DFT results

formula; space group; method; lowest optical phonon at the zone centre (negative if imaginary) [cm⁻¹]
delta′-NbN; P6_3/mmc, hexagonal; PBEsol; 176.7